DFT results

HfZrN2 [P63/mmc] was studied in DFT (r2SCAN), where its energy of formation equals -1.97 eV per atom. Within DFT (r2SCAN), TlCu4Se3 [P4/mmm] is found to have an energy of formation of -0.24 eV per atom. Within DFT (r2SCAN), La<sub>11</sub>Ru<sub>4</sub>Cd<sub>9</sub> [Cmmm] is found to have an energy of formation of -0.36 eV per atom. Within DFT (r2SCAN), V-phase Sc<sub>2</sub>AlSi<sub>2</sub> is found to have an energy of formation of -0.74 eV per atom. Within r²SCAN+rVV10, BeSiP2 [I-42d] is found to have an energy of formation of -0.45 eV per atom. GaSbS<sub>3</sub> [Cmc2<sub>1</sub>] was studied in HSE06+D3, where its energy of formation equals -0.43 eV per atom. 1T-tungsten(IV) sulfide was studied in vdW-DF3-opt2, where its energy of formation equals -0.61 eV per atom. When WS2 (C7, P63/mmc) is measured, the formation enthalpy is -259.4 kJ/mol, or -0.8962 eV/atom (298.15 K). Within DFT (r2SCAN), Zr4GaGe7 [Pmm2] is found to have an energy of formation of -0.64 eV per atom. TaNb<sub>2</sub>O<sub>6</sub> [P2<sub>1</sub>/c] was studied in hybrid DFT (HSE06), where its energy of formation equals -2.67 eV per atom. CaIrB [Cmce] was studied in DFT (r2SCAN), where its energy of formation equals -0.64 eV per atom. Within HSE06+D3, GeS2 [P42/nmc] is found to have an energy of formation of -0.38 eV per atom. As measured, GeS2 (phase not stated) has a formation enthalpy of -125.4 kJ/mol (298 K). Within DFT (PBEsol), cubic antiperovskite Ti3TlN is found to have an energy of formation of -0.89 eV per atom. Within r²SCAN+rVV10, CsSbO3 [Ima2] (no spin) is found to have an energy of formation of -1.67 eV per atom. Au2SnSeS2 [Cmc21] was studied in HSE06+D3, where its energy of formation equals -0.15 eV per atom. Sr<sub>3</sub>Cr<sub>2</sub>O<sub>7</sub> [I4/mmm] was studied in r²SCAN+U, where its energy of formation equals -2.74 eV per atom. AlCl3 (aluminum trichloride) [C2/m] was studied in r²SCAN+rVV10, where its energy of formation equals -1.78 eV per atom. Experiment gives AlCl3 (hexagonal) a formation enthalpy of -704.2 kJ/mol (298 K).